Simulation summary

We ran r2SCAN on orthorhombic SmSb2Te (Cmcm) and found that its cell volume per atom is 30.6 Å^3/atom.
We ran r2SCAN+rVV10 on trigonal AlLiP2S6 (P312) and found that its cell volume per atom is 19.6 Å^3/atom.
We ran r2SCAN+rVV10 on rhombohedral ZrOTe (R-3m) and found that its cell volume per atom is 20.3 Å^3/atom.
We ran r2SCAN+rVV10 on triclinic Al3AgS5 (P1) and found that its cell volume per atom is 21.0 Å^3/atom.